DFT results

Sr₂Mg₂Al₁₅ intermetallic in R3̄m by r²SCAN => real part ε_1 of the complex permittivity for 633 nm light -28, imaginary part of the relative permittivity at 633 nm 30
CaIr4B4 in P42/nmc by r²SCAN => cell volume per atom 11.9 Å3/atom
Hf2TaAg in P4/mmm by r²SCAN => interband ε_2 at 0.5 eV 68, interband ε_2 at 0.75 eV 58, interband ε_2 at 1 eV 41, interband ε_2 at 1.25 eV 30, interband ε_2 at 1.5 eV 29, interband ε_2 at 2 eV 28
Na2ZrSnSe4 in P2/m by r²SCAN+rVV10 => volume-normalised absorption cross-section of a small spherical particle in water over 400–700 nm 10 μm²/μm³, volume-normalised absorption cross-section of a small spherical particle in water over 700–1350 nm 2.0 μm²/μm³